DFT results

CuPdSn (space group I4/mmm, No. 139) by PBEsol → enthalpy of formation -0.30 eV atom⁻¹
Mo2RhCo (space group P4/mmm, No. 123) by SevenNet-l3i5 (machine-learned potential) → enthalpy of formation -0.04 eV atom⁻¹